{"compound": "NbPdSi (niobium palladium silicide)", "space_group": "Pnma, #62", "method": "PET-OMAD-S (machine-learned potential)", "volume [Å³ per atom]": 15}
{"compound": "Cd4SO3", "space_group": "Pm-3m", "method": "r2SCAN", "volume [Å³ per atom]": 15}